DFT results

formula  system  theory  remark  Huang–Rhys S of the final charge state 0 after a vertical transition at the geometry of charge state -1  effective vibrational quantum ħΩ at charge 0 along the generalized coordinate Q between charge states 0 and -1 [meV]  Huang–Rhys S of the final charge state -1 after a vertical transition at the geometry of charge state 0  effective vibrational quantum ħΩ at charge -1 along the generalized coordinate Q between charge states 0 and -1 [meV]  emission FWHM at 0 K for hole capture in charge state -1 [eV]
α-quartz silicon dioxide  Va_O-H_i pair, net spin 1 μB at charge 0 and 0 μB at charge -1, in a metastable form at charge 0  DD-r2SCAN  one charge is never the lowest (negative U); one vibration describes it poorly; such values missed their lab check  79  28  69  37  0.56